First-principles data

At the transition-state theory on PBEsol with r2SCAN+rVV10's prefactor level, an isolated gold adatom on the (0001) surface of ruthenium subjected to 1.5% tensile biaxial strain (remark: not checked against measurements) shows a rate per path of hopping in the easiest direction (25 °C) of 8.8e+09 s⁻¹ and a rate per path of hopping in the easiest direction (100 °C) of 2.3e+10 s⁻¹.